First-principles data

A Zn atom (bonded to 4 O; 2.35 Å from the defect) at an O vacancy holding one H (charge -1; as H on metal; the missing O was bonded to 1 In, 1 Ga and 2 Zn; nearest metals In at 1.7 Å, In at 2.1 Å, Zn at 2.2 Å, Ga at 2.7 Å and Zn at 3.2 Å) in non-crystalline In–Ga–Zn oxide with [In]:[Ga]:[Zn] = 1:1:2 was studied in r2SCAN (remark: not checked against measurements; a learned potential made the glass; metals trap two of the electrons, and in HSE06 such forms are almost never as stable as charge +1; includes a lasting rearrangement of the glass; without the cell's charged background, about 0.2 eV higher per unit of positive charge; with the core hole its sign may differ), where its initial-state Zn 1s binding-energy shift (relative to its element's mean in the defect-free film) equals 0.09 eV and its initial-state Zn 1s binding-energy shift (relative to the same atom without the defect) equals 0.29 eV. Within r2SCAN, a Zn atom (bonded to 4 O; 3.41 Å from the defect) at an O vacancy holding one H (charge +1; as H on metal; the missing O was bonded to 1 In and 2 Zn; nearest metals Zn at 1.8 Å, In at 2.2 Å, Zn at 2.3 Å, In at 2.8 Å and Ga at 3.1 Å) in amorphous InGaZnO4 generated with a cooling rate of 270 K/ps (remark: not checked against measurements; a learned potential made the glass; includes a lasting rearrangement of the glass; without the cell's charged background, about 0.2 eV higher per unit of positive charge; with the core hole its sign may differ) is found to have an initial-state Zn 1s binding-energy shift (relative to its element's mean in the defect-free film) of -0.04 eV and an initial-state Zn 1s binding-energy shift (relative to the same atom without the defect) of 0.03 eV. Within r2SCAN, a Zn atom (bonded to 4 O; 2.62 Å from the defect) at interstitial H (charge -1; as H on metal; nearest metals Zn at 1.7 Å, Zn at 1.8 Å, Zn at 2.4 Å, Zn at 2.6 Å and Zn at 2.6 Å) in non-crystalline In–Ga–Zn oxide with [In]:[Ga]:[Zn] = 1:1:4 (remark: not checked against measurements; a learned potential made the glass; usually not the lowest form at this charge; without the cell's charged background, about 0.2 eV higher per unit of positive charge; with the core hole its sign may differ) is found to have an initial-state Zn 1s binding-energy shift (relative to its element's mean in the defect-free film) of -0.06 eV and an initial-state Zn 1s binding-energy shift (relative to the same atom without the defect) of -0.01 eV.